DFT results

Task: estimate the r2SCAN result for a (0001) slab of Ti2InC MAX phase.
Answer: surface energy 1.89 J/m²

Task: estimate the r2SCAN result for a (10-11) slab of LiAuGe2Cl6 (space group R-3).
Answer: surface energy 0.04 J/m²

Task: estimate the LDA result for a (11-20) slab of barium nickel trioxide (BaNiO3) (space group P63cm) (no spin).
Answer: surface energy 0.74 J/m²

Task: estimate the r²SCAN+rVV10 result for the (111) surface of Au2SbAsTe2 (space group Cc).
Answer: surface energy 0.51 J/m²

Task: estimate the r2SCAN result for the (11-2) surface of Mg4HgCd3Zn4As8 (space group C2/c).
Answer: surface energy 0.41 J/m²

Task: estimate the r2SCAN result for a (100) slab of LaNdRhIrO6 (space group P21).
Answer: surface energy 1.62 J/m²

Q: What does r²SCAN+rVV10 give for the (01-14) surface of KYCd2Te4 (space group P-3m1)?
A: The surface energy is 0.47 J/m².

Q: What does r²SCAN+rVV10 give for a (100) slab of CsTl3Sn4TeS5 (space group P21)?
A: The surface energy is 0.19 J/m².

Q: What does r2SCAN give for a (102) slab of palladium(II) sulfide (PdS) (space group P42/mmc)?
A: The surface energy is 0.87 J/m².

Task: estimate the r²SCAN+rVV10 result for the (203) surface of Mo2Tc (space group P42/mmc).
Answer: surface energy 3.46 J/m²

Q: What does r2SCAN give for a (131) slab of DyAlB4 (space group Cmmm)?
A: The surface energy is 2.05 J/m².

Q: What does r²SCAN+U give for the (10-17) surface of NiPd(BO3)2 (space group R-3) (remark: may be polar)?
A: The surface energy is 1.32 J/m².